DFT results

According to DFT-HSE06, Sr substituting for La in La2FeZnO6 (R-3) (1 in 8) has a cell spin magnetic moment of 15 μB and a maximum atom-resolved spin moment of 3.481 μB.

According to DD-r2SCANH, La_Ba in Ba2CaS3 (P-3m1) (25% La substitution) (remark: doubtful) has a cell spin magnetic moment of 0.125 μB and a maximum atom-resolved spin moment of 0.038 μB.

According to DFT-r2SCAN, a neutral Bi vacancy in MgMnBi2S4Cl2 (C2/m) (30-atom cell) (remark: not the ground state) has a cell spin magnetic moment of 12 μB and a maximum atom-resolved spin moment of 4.144 μB.

According to r2SCAN+D3(BJ)-ATM, F_O in Na2LaO6I (R-3) (sublattice concentration 1/18) has a cell spin magnetic moment of 1 μB and a maximum atom-resolved spin moment of 0.163 μB.